S4Tb5Zn(310) (I4/m); RPBE; adsorption energy of whole N2 in RPBE -0.62 eV
Ca3Ga3Rh(20-1) (C2/m); RPBE; adsorption energy of whole N2 in RPBE -0.14 eV
DyGa3(111) (Pm-3m); RPBE; adsorption energy of whole N2 in RPBE -0.28 eV
BHf3N2(010) (Cmcm); RPBE; adsorption energy of whole N2 in RPBE -0.20 eV
Er3InN (Pm-3m), (100) surface; RPBE; adsorption energy of whole N2 in RPBE -3.24 eV
HfLaN2(10-14) (R-3m); RPBE; adsorption energy of whole N2 in RPBE -0.22 eV
GeHoNb(001) (P4/nmm); RPBE; adsorption energy of whole N2 in RPBE -0.64 eV
MoN6Zr5(10-1) (C2/m); RPBE; adsorption energy of whole N2 in RPBE -0.64 eV
GeN2Y3(10-10) (P63/mmc); RPBE; adsorption energy of whole N2 in RPBE -0.48 eV
AlCa2Cu3Ge4(112) (P-4m2); RPBE; adsorption energy of whole N2 in RPBE -0.12 eV
Sc3Si (Pm-3m), (111) surface; RPBE; adsorption energy of whole N2 in RPBE -1.89 eV
Dy4Sb3Se(010) (Cmmm); RPBE; adsorption energy of whole N2 in RPBE -0.19 eV
GeTeZr2(10-10) (P63/mmc); RPBE; adsorption energy of whole N2 in RPBE -0.43 eV
Ru5Ir (P-62m), (0001) surface; RPBE; adsorption energy of whole N2 in RPBE -0.41 eV
ClIr2La4(0001) (R-3m); RPBE; adsorption energy of whole N2 in RPBE -0.17 eV